{"compound": "one-layer-thick CuInP2S6 sheet with a CuInP2S6-type crystal structure", "system": "paraelectric structure with the lattice parameters of the polar phase, at a biaxial strain of +1%", "method": "PBEsol", "remark": "not checked against measurements", "ΔE relative to the polar state [meV per 10-atom cell]": 256.69}